Computed values

Compound	Space group	Case	Method	Remark	Result
tetragonal tungsten silicide	-	+2.4% uniaxial strain along [110], other dimensions held	DFT (PBEsol)	-	density of states within about 0.2 eV of the Fermi energy 0.086 states/eV per atom; ΔE vs. the undeformed cell 11.20 meV per atom; uniaxial tensile stress (negative in compression) 10.87 GPa
AlGaInP$_3$	#156	+2% biaxial strain in the (0001) plane, other dimensions held	GFN1-xTB (tight binding)	-	ΔE vs. the undeformed cell 8.851 meV per atom; mean in-plane normal stress in the tension-positive convention 2.961 GPa
In$_2$S$_6$Zn$_3$	#156	+3.6% biaxial strain in the (0001) plane	PBE+D3(BJ)	-	lowest Γ-point phonon frequency excluding acoustic modes (imaginary reported as negative) 34.36 1/cm
InSbTe3	Immm	at 6 GPa	DFT-LDA	doubtful	density of states within about 0.2 eV of the Fermi energy 0.330 states/eV per atom